At the harmonic transition-state theory on optB88-vdW//rev-vdW-DF2 level, the NiSi(010) surface step SiH2I(ad) → SiHI(ad) + H(ad) (Ni/Si-terminated, cell edges b < a < c) (remark: the same calculation in rev-vdW-DF2 missed its lab check on barriers; the barrier may be too low, as DFT didn't follow the whole path) shows a log10(k_1/s⁻¹), forward step, T = 200 °C of 8.5, a log10(k_1/s⁻¹), forward step, T = 300 °C of 9.3, a log10(k_1/s⁻¹), forward step, T = 400 °C of 9.8 and a lg(k_rev/s⁻¹) at 300 °C, site-normalised, unit coverages of 4.1.